Computed values

Compound & Case & Functional & Remark & In 1s binding energy shift in the initial-state approximation, relative to the In mean in the pristine film [eV] & In 1s BE shift (initial state only, same atom, defective minus pristine) [eV] \\
\hline
a-In–Ga–Zn–O with cation ratio In:Ga:Zn = 4:1:1 & In atom (bonded to 5 O and 1 H; to 5 O without the defect; 2.40 Å from the defect) at interstitial H (charge -1; as H on metal; nearest metals In at 1.8 Å, In at 2.0 Å, In at 2.4 Å, In at 3.2 Å and In at 3.6 Å) & r²SCAN & not checked against measurements; a learned potential made the glass; the structure isn't a minimum in HSE06; usually not the lowest form at this charge; includes a lasting rearrangement of the glass; without the cell's charged background, about 0.2 eV higher per unit of positive charge; with the core hole its sign may differ & 0.28 & -0.06 \\